* MnNb2O6 [P42/mnm], -1.6% uniaxial strain along [110]: DFT (PBEsol) cell parameter a 4.693 Å, c 9.279 Å, mass density 5.474 g/cm^3, avg. NN distance rNN 1.986 Å, min. O–1NN distance 1.965 Å, d_max from O to its first coordination shell 2.131 Å [measured: unstrained MnNb2O6 (columbite, Pbcn): density = 5.316 g/cm³ (X-ray density)]